Calculated properties

We ran HSE06 on Hf2Zr2CN3 [P4/mmm, no. 123] and found that its computed band gap Eg is 0.0 eV. We ran r2SCAN on Sr3Fe2O5 [Immm, no. 71] (pressure: 6 GPa) and found that its computed band gap Eg is 0.0 eV. We ran HSE06 on Ca6InGaO2 [Fm-3m, no. 225] (pressure: 2 GPa) and found that its computed band gap Eg is 0.0 eV. We ran HSEsol on Ta2MnVPt4 [Cmmm, no. 65] and found that its computed band gap Eg is 0.0 eV.